When ZrRuSi (P6̄2m) (uniaxial ε_[112̄0] = +4.5%, ε_⊥ = 0) is calculated with MACE-MPA-0 (machine-learned potential), the energy relative to the unstrained cell is 30.02 meV/atom and the uniaxial stress, positive in tension is 12.56 GPa. We ran HSE06 hybrid DFT on NbAs6O12 (R-3) and found that its calculated band gap is 0.00 eV. When ZrTi₂Se₆ (C2/m) (-2% equibiaxial strain in (001)) is calculated with r2SCAN+D3(BJ), the density of states within about 0.2 eV of the Fermi level is 0.155 states/eV per atom, the energy relative to the unstrained cell is 4.093 meV/atom and the mean in-plane stress, positive in tension is -1.252 GPa. When In₃VO₇ (R3m) is calculated with r2SCAN meta-GGA, the mean electron mass is 0.69 m_e. We ran HSE06 hybrid DFT on monoclinic Ga₂S₃ (+2.25% [001]/[010] shear strain) and found that its mean electron mass is 0.28 m_e. We ran r2SCAN+D3(BJ)+SOC on C₈H₂₈F₆N₂O₄V₂ (P1̄) (external pressure of 2 GPa) and found that its net moment is 0.04 μB/atom. When VSn₃SSe₇ (P3m1) is calculated with r2SCAN+D3(BJ)+SOC, the density of states within about 0.4 eV of the Fermi level is 0.258 states/eV per atom, the largest spin moment on one atom is 1.641 μB and the largest orbital moment on one atom, in size is 0.043 μB. We ran rev-vdW-DF2 on C₁₄H₁₆Cl₂N₂O₆ (P1̄) and found that its calculated band gap is 1.45 eV. We ran PBEsol+DMFT on Ca₃Sc₂Cr₂As₂O₅ (I4/mmm) and found that its largest lasting moment of a d shell in the paramagnet is 3.226 μB and its largest instantaneous moment of a d shell is 3.567 μB. When PdAuSi4 (P4/mmm) is calculated with DFT (PBEsol), the volume is 16.9 Å³/atom. When Y2Co5P2 (P4/mmm) (+3% biaxial strain in the (001) plane, other dimensions held) is calculated with r2SCAN meta-GGA (remark: doubtful), the density of states within about 0.2 eV of the Fermi level is 0.790 states/eV per atom, the spin polarisation near the Fermi level is -26.41 % and the largest spin moment on one atom is 0.973 μB. When Rb₃CrSe₄ (I4̄3m) is calculated with DFT-LDA, the net moment is 0.12 μB/atom.